{"formula": "methylated amorphous SiO2 (a model of SiOCH), with 2.8 Si-CH3 and 1.4 OH per nm²", "case": "reaction CoCp(CO)2 → Co(C5H5)(CO)* + CO (CoCp(CO)2 = dicarbonyl(cyclopentadienyl)cobalt) at a full inhibitor layer of acetic acid (bound by AcOH + OH* → C2H3O2* + H2O; 0.7 per nm²), 1.45 nm² cell", "xc": "r²SCAN+rVV10", "remark": "one patch of a glass that a learned potential made; the slab may have a lower form", "Bader atomic charge of the O atom taking part in the reaction, at the transition state [e]": -1.66, "Bader atomic charge of the Co atom taking part in the reaction, at the transition state [e]": 0.77, "Bader atomic charge of the C atom taking part in the reaction, at the transition state [e]": 1.08}
{"formula": "a-HfO2 slab with 6.7 surface OH per nm²", "case": "reaction Hf(NMe2)4 → HfC8H24N4(H)* (in which the surface's O-H bond parts, with what it took from the surface in brackets; Hf(NMe2)4 = tetrakis(dimethylamido)hafnium) at a full inhibitor layer of (3-aminopropyl)triethoxysilane (bound by APTES + H* → SiC7H18NO2* + C2H6O; 1.7 per nm²), 1.19 nm² surface unit cell", "xc": "r²SCAN+rVV10", "remark": "one patch of a glass that a learned potential made", "Bader atomic charge of the O atom taking part in the reaction, at the transition state [e]": -1.33, "Bader atomic charge of the H atom taking part in the reaction, at the transition state [e]": 0.57, "Bader atomic charge of the N atom taking part in the reaction, at the transition state [e]": -1.21}